Simulation summary

optB88-vdW//rev-vdW-DF2 gives the surface reaction CF(ad) → C(ad) + F(ad) on Ru(0001) with coadsorbed oxygen at 3.9 atoms/nm² (supercell area of 1.02 nm²) (remark: the same calculation in rev-vdW-DF2 missed its lab check on clean surfaces' barriers) an activation energy from the adsorbed reactant of 1.13 eV, a reverse activation barrier from the separately adsorbed products of 1.28 eV and a ΔE_TS relative to the clean surface (gas-phase reference for both) of 0.79 eV. rev-vdW-DF2 gives Al(CH₃CH(CH₂)CH₃)2Cl* → Al(CH₃CH(CH₂)CH₃)2* + Cl* on the Al-terminated D0₂₃ ZrAl₃(110) surface (remark: this method missed its lab check) an activation energy from the adsorbed reactant of 0.12 eV and a transition-state energy relative to the gas-phase reactant of -1.53 eV. r2SCAN+rVV10//rev-vdW-DF2 gives the reaction BHOC(CF3)(CHC(CF3)(O))* → BOC(CF3)(CHC(CF3)(O))* + H* on Rh(100) (remark: the same calculation in rev-vdW-DF2 missed its lab check) an activation energy from the adsorbed reactant of 0.29 eV. RPBE//rev-vdW-DF2 predicts that the reaction Zn(iPr-amd)(C2H5)* → Zn(iPr-amd)* + C2H5* on Co(0001) (iPr-amd: N,N'-diisopropylacetamidinate) (remark: the reactant is unbound in this method, so this means little) has an activation energy from the adsorbed reactant of 0.72 eV. optB88-vdW//rev-vdW-DF2 predicts that dissociation of adsorbed HCl into adsorbed Cl and H on Si-terminated TaSi₂(101̄2) precovered with 5.9 Si per nm² (supercell area of 1.53 nm²) (remark: the same calculation in rev-vdW-DF2 missed its lab check on clean surfaces' barriers; the search may have missed a lower arrangement of the layer) has an activation energy from the adsorbed reactant of 0.12 eV, a reverse activation barrier from the separately adsorbed products of 1.31 eV, a transition-state energy relative to the gas-phase reactant of -0.20 eV and a ΔE_TS relative to the clean surface (gas-phase reference for both) of -0.04 eV. rev-vdW-DF2 gives the reaction MoHCp(CO)3* → MoHCp(CO)2* + CO* on Mo(110) precovered with 1.7 (Cp) per nm² (supercell area of 1.75 nm²) (remark: this method missed its lab check on clean surfaces' barriers; an adsorbed state may be short-lived; it may split as it lands; an earlier saddle may be higher) an activation energy from the adsorbed reactant of 0.12 eV. RPBE//rev-vdW-DF2 predicts that the reaction Cu(hfac)(vtms)* → Cu(CF3C(O)CC(CF3)O)(vtms)* + H* on Al-terminated θ-CuAl2(001) precovered with 1.6 CH3CH(CH2)CH3 per nm² (1.83 nm² cell, hfac: hexafluoroacetylacetonate, vtms: vinyltrimethylsilane, SiC5H12) (remark: the layer has a lower arrangement that the search missed) has an activation energy from the adsorbed reactant of 2.69 eV and a transition-state energy relative to the gas-phase reactant of 1.66 eV. rev-vdW-DF2 gives the reaction HfCp2Cl2* → Hf(cyclo[CCHCHCHCH])CpCl2* + H* on Si-terminated HfSi(210) (axes b < c < a) (remark: this method missed its lab check) an activation energy from the adsorbed reactant of 0.74 eV and a transition-state energy relative to the gas-phase reactant of -1.21 eV.